Simulation summary

Calculations on cristobalite-type BPO4 (space group I-4) (+1% biaxial strain in the (001) plane) with r²SCAN (remark: doubtful) yield a distance from oxygen to the furthest atom in its first coordination sphere of 1.528 angstrom.